Computed values

the Ir(acac)(CO)2/O3/H2 thermal ALD process for Ir on Ir(100) (doses: 10 Pa for 2 s then 100 Pa for 10 s then 100 Pa for 10 s, with 5 s purges, acac: acetylacetonate) was studied in a mean-field microkinetic model on optB88-vdW//rev-vdW-DF2 (worse than guessing on published processes) (remark: this model missed its lab check; the model has no sink for the precursor's carbon, so any that stays limits growth; no sign that the precursor is stable; near this end, the outcome rests on a by-product's vapour pressure, which is very unsure), where its ALD process window, max. temperature (50–400 °C scanned) equals 400 °C. The scandium-gallium pair (ScHf–GaHf) in ordered Hf0.5Zr0.5O2 (Pc) (polar orthorhombic phase, Hf and Zr in alternate (001) planes, charge -1, spin 1/2, about C1 symmetry, nucleus: O with 1 Sc at 2.05 Å, 1 Zr at 2.11 Å and 1 Hf at 2.17 Å, 2.69 Å from the atom with the most spin) was studied in PBEsol on HSE06 geometries (remark: this charge is never the stable one), where its ¹⁷O isotropic hyperfine coupling constant equals -9.38 MHz, its A_dip(¹⁷O) (A∥ = A_iso + 2A_dip) equals -17.0 MHz, its nuclear quadrupole coupling constant of ¹⁷O equals 1.59 MHz and its site spin magnetisation (Voronoi-cell integration) equals 0.110 electrons. the net process consuming one Rh(CH2CHCH2)3(g) and 3/4 (CH3)3CNH2(g) and releasing 45/16 CH3C(CH2)CH3(g) and 3/4 HCN(g) per atom of solid Rh deposited was studied in r2SCAN+rVV10//rev-vdW-DF2 (remark: this method missed its lab check, putting depositions too far uphill), where its ΔE_rxn (electronic) equals -0.59 eV, its free energy of reaction, ΔGr, at 200 °C and a partial pressure of 1 bar for each gas equals -2.27 eV, its free energy of reaction, ΔGr, at 300 °C and a partial pressure of 1 bar for each gas equals -2.59 eV and its free energy of reaction, ΔGr, at 400 °C and a partial pressure of 1 bar for each gas equals -2.91 eV. a Si vacancy near the interface in a HfO2/SiO2/Si0.75Ge0.25(001) stack, Si0.75Ge0.25 strained to Si (d = 7.3 Å from interface 4 on the Si0.75Ge0.25 side, lower Si0.75Ge0.25 (001) face contacting SiO2, 1×Ge + 3×Si coordination) was studied in TASK (remark: one site in one model; a nearby site is lower; a lower state of another sort isn't counted; includes a wider rearrangement of the stack; the carrier is trapped on other atoms nearby; not converged with the cell's size; the same calculation in HSE06 missed its lab check), where its defect effective U parameter centered on charge state 0 equals 0.22 eV. Within PBEsol ΔSCF on r2SCAN+rVV10 geometries, a surface Al atom (bonded to F and 3 N; 1.7 Å below the adsorbate-free surface's top heavy atom; one of 2 alike) beside intact adsorbed ZrCl4 on AlN(0001), with three F for every four top Al atoms (coverage 1.00 per nm²) (remark: its lab check passed, but had no case like this; the slab has an unscreened polarization field; the slab's own field lowers the top's lines by roughly 0.55 eV against the substrate's; its calibration, in a metal, may not carry over; a bond of the surface opens) is found to have a binding energy Eb of the aluminum 2p3/2 level with respect to the vacuum level of the surface without adsorbates (calibrated to one measured line) of 79.55 eV. Within ωB97M-V/C-PCM//B3LYP-D4, the aqueous cleavage of the Si-Si bond of SiF3-SiH2PH2 (a cluster model of phosphorus-doped silicon) by water (3 further explicit waters, in pure water, associative path) (remark: this method missed its lab check) is found to have an overall free-energy barrier ΔG‡ (25 °C, largest climb from the reactants or any earlier minimum) of 101.6 kJ/mol and a log10 of the pseudo-first-order Eyring rate constant per bond in s⁻¹ at 25 °C in pure water of -5.0. Within HSE06 (relaxed in HSE06) + transition-state theory with r2SCAN prefactors, V_O in a-In-Ga-O (In:Ga = 1:2) (per-site values, averaged) (remark: a learned potential made the glass; not checked against measurements; leaves out hops that are too fast for the theory, which lowers the mean) is found to have a log10(k/s⁻¹) for the lowest-barrier vacancy jump at 100 °C, q = +2 of 2.5, a log10(k/s⁻¹) for the lowest-barrier vacancy jump at 250 °C, q = +2 of 5.3 and a log10(k/s⁻¹) for the lowest-barrier vacancy jump at 400 °C, q = +2 of 7.0. the aqueous cleavage of the Si-H bond of SiH2(SiH3)-H (a cluster model of silicon) by acid hydrolysis with H3O⁺ (3 further explicit waters, etchant at 1 mol/L, direct path with no adduct) was studied in ωB97M-V/SMD//B3LYP-D4 (remark: this method missed its lab check; the change with temperature is unreliable; probably too high, as the hydronium must stay beside the bond), where its overall free-energy barrier ΔG‡ (80 °C, largest climb from the reactants or any earlier minimum) equals 143.9 kJ/mol, its per-bond log10 TST rate (rate in s⁻¹) for 1 M etchant at T = 80 °C equals -8.4, its overall free-energy barrier ΔG‡ (160 °C, largest climb from the reactants or any earlier minimum) equals 158.1 kJ/mol and its per-bond log10 TST rate (rate in s⁻¹) for 1 M etchant at T = 160 °C equals -6.1. Within binary-encounter-Bethe (BEB) theory on G0W0 levels//ωB97X-D3(BJ), gaseous BMe2(OiPr) (name: isopropoxydimethylborane) (remark: this method missed its lab check) is found to have a total electron ionization (EI) cross-section maximum of 18.6 Å². The band of the N-C stretch of CH2 bonded to C and N (mixed with the C-C stretch of CH3 bonded to C; the lower in wavenumber of 2 such; one mode per cell) at the reacting site after the step Si-H* + Hf(NEt2)4 → Si-Hf(NEt2)3* + HNEt2 on H/Si(100)-(2×1) at 1 ML coverage (one H on each dimerized Si) (supercell cross-section 1.2 nm²) was studied in rev-vdW-DF2 (remark: the product may have lower forms), where its harmonic frequency equals 850 cm-1. The band of the symmetric Ru-C stretch of CH3 bonded to three Ru (one mode per cell) at the reacting site after the step OMe* → O* + CH3* (earlier: OMe is adsorbed alone) on uncovered (0001) face of ruthenium (supercell cross-section 1.0 nm²) was studied in rev-vdW-DF2 (remark: the product may have lower forms), where its average bond length for the stretching mode equals 2.290 angstrom. Within optB88-vdW//rev-vdW-DF2, SiH2I2* → SiH2I* + I* on Co/Si-terminated CoSi(100) with 4.3 preadsorbed PF3 per nm² (cell cross-section 1.17 nm^2) (remark: the same calculation in rev-vdW-DF2 missed its lab check on clean surfaces' barriers; only an estimate, as no saddle converged) is found to have an activation barrier relative to the adsorbed reactant of 1.41 eV, a reverse activation energy relative to the separately adsorbed products of 2.09 eV and an ETS − E(gas-phase reactant) of 0.35 eV.